An As atom occupying a Ge lattice site (As_Ge) in rutile GeO2 in P4_2/mnm (charge 0, spin 1/2, about D2h symmetry, nucleus: Ge with 6 O at 1.87 to 1.92 Å, 2.9 Å from the atom with the most spin, mean of 2 alike) was studied in r2SCAN on HSE06 geometries (remark: this charge is never the stable one; the sign means little, as η is near 1), where its nuclear quadrupole coupling constant CQ of ⁷³Ge equals 16.3 MHz.